First-principles data

Sb₂S₆O₂₁ in P1̄, O vacancy, on the 2i (0.38, 0.09, 0.09) site / DD-RSH-CAM / (+2/0) transition level above the valence band 3.11 eV / (+2/0) transition level below the conduction band 4.92 eV
Al₇Sr₆O₁₆F in I4̄2d, Fe on the Al site, Wyckoff position 16e at (0.02, 0.73, 0.39) / DD-RSH-CAM / (+2/+1) double donor level above the valence band 0.26 eV / (+2/+1) double donor level below the conduction band 7.45 eV / (+1/0) donor level above the valence band 1.39 eV / donor ionization energy (+1/0) 6.31 eV / acceptor ionization energy (0/−1) 6.56 eV / (0/−1) acceptor level below the conduction band 1.15 eV
zincblende InN, O on the N site / r2SCAN with HSE06 band edges (remark: further charges may be stable; Its formation energy is below zero at every Fermi level, so either the crystal takes up this defect in bulk, or a competing phase that would limit it isn't listed) / (+1/0) donor level above the valence band 0.46 eV / donor ionization energy (+1/0) 0.01 eV
GaPt₂Zr₂Sb in I4̄2d, Ga vacancy / HSE06 / (−2/−3) triple acceptor level above the valence band 1.07 eV / (−2/−3) triple acceptor level below the conduction band 0.33 eV